{"formula": "Ge segregant at the coincidence interface between Rh(111) and β-Si3N4(0001)", "case": "substitutional on Rh (1.1 Å from the interface plane, one solute per 1.56 nm²), 25:3 commensurate cells, misorientation 30°, Si3N4 strains 2% and 2%", "xc": "r2SCAN", "remark": "not checked against measurements; an idealized interface, with no sites tried inside the Si3N4", "segregation energy from substitutional solution in bulk rhodium (negative when the solute is bound) [eV]": -0.89}
{"formula": "Ni at the Rh(111)/TaN(0001) coincidence interface with N-terminated WC-type TaN", "case": "area per solute 1.00 nm², supercell with 16:13 surface cells, rotation angle 13.9°, in-plane strains in TaN of 1.5% and 1.5%", "xc": "RPBE", "remark": "not checked against measurements; an idealized interface, with no sites tried inside the TaN", "min E_seg vs. substitutional solute in bulk Rh (E_seg < 0: segregation favored) [eV]": -0.39}
{"formula": "Co at the coincidence boundary between Rh (111) and Ti (0001)", "case": "areal solute density 1/1.00 nm⁻², commensurate 16:13 surface cells, θ = 13.9°, ε(Ti) = 1.6%, 1.6%", "xc": "r2SCAN", "remark": "not checked against measurements; an idealized interface, with no sites tried inside the Ti; a lower structure may exist", "min E_seg vs. substitutional solute in bulk Rh (E_seg < 0: segregation favored) [eV]": -0.03}
{"formula": "Zn at the Rh(111)/TiN(001) coincidence interface", "case": "substitution at the most open Rh site, coverage one solute per 1.00 nm², 16 and 11 surface cells matched, relative rotation 4.3°, TiN strained 2.4% and -0.8%", "xc": "r2SCAN", "remark": "not checked against measurements; an idealized interface, with no sites tried inside the TiN", "segregation energy from substitutional solution in bulk rhodium (negative when the solute is bound) [eV]": -0.12}
{"formula": "Ge at the Rh(111)/α-Al2O3(0001) coincidence interface with Al-terminated α-Al2O3", "case": "on the highest-compression Rh site, 1 solute per 0.75 nm², 3:1 surface-cell ratio, 30° in-plane rotation, Al2O3 under -2.2% and -2.2% strain", "xc": "r2SCAN", "remark": "not checked against measurements; an idealized interface, with no sites tried inside the Al2O3; the cell's two interfaces act on each other across the thin layer; the host has moments that may be an artifact", "segregation energy from substitutional solution in bulk rhodium (negative when the solute is bound) [eV]": -0.22}
{"formula": "In-doped Rh Σ5 (310)[001] symmetric tilt grain boundary (fcc)", "case": "solute on the Rh site 0.6 Å away from the interface plane, boundary area of 0.91 nm² per solute atom", "xc": "r2SCAN", "remark": "this method missed its lab check", "segregation energy from substitutional solution in bulk rhodium (negative when the solute is bound) [eV]": -0.29}